Simulation summary

SrCaAu2 [Amm2] by BEEF-vdW → calculated band gap 0.0 eV
TiAuIn₂ [P4/mmm, #123], -3.6% uniaxial strain along [001] by HSE (remark: without LO-TO splitting) → top zone-centre optical mode 237 1/cm